Computed values

[r2SCAN-D4//ωB97X-D3(BJ)] gas-phase dissociative ionization e⁻ + Hf(OMe)3(OSiMe3) → Hf(OMe)3 + OSiMe3⁺ (rearranged) + 2 e⁻ (remark: not checked against measurements): thermochemical threshold at 0 K = 11.88 eV
[CCSD(T)//ωB97X-D3(BJ)] the gas-phase dissociative electron attachment e⁻ + HfF4(C2H4) → HfF3(C2H4) + F⁻ (remark: not checked against measurements): thermochemical threshold at 0 K = 2.88 eV
[CCSD(T)//ωB97X-D3(BJ)] gas-phase dissociative electron attachment e⁻ + ZrCp(NMe2) → Zr(NMe2) + Cp⁻ (remark: not checked against measurements; a ground state's spin is unsure): thermochemical threshold at 0 K = 2.59 eV
[r2SCAN-D4//ωB97X-D3(BJ)] gas-phase dissociative ionization e⁻ + SiH2(SMe) → SiH2 + SMe⁺ (rearranged) + 2 e⁻ (remark: not checked against measurements): thermochemical threshold at 0 K = 10.99 eV